Crystal & Symmetry & System & Theory & Result \\
\hline
rhombohedral Ge$_{2}$HfTiO$_{6}$ & R3m, no. 160 & - & GGA-PBEsol & harmonic mean of the directional hole effective masses 1.442 mₑ; Hill shear modulus 45.58 GPa; Hill Young's modulus E$_{H}$ 122.1 GPa; second-order elastic constant C$_{11}$ 248.8 GPa; second-order elastic constant C$_{12}$ 134.5 GPa \\
β-copper iodide & P$\bar{3}$m1, no. 164 & freestanding sheet, 3 ML & v2-sregTM & harmonic mean of the directional hole effective masses 0.600 mₑ \\